W_Ni substitutional defect at the (110) twin boundary in MnP-type NiSi, Γ = 1/0.68 atoms/nm² | PBEsol (remark: not checked against measurements) | minimum segregation energy over all sites, relative to a substitutional site in bulk NiSi (negative if bound): -0.41 eV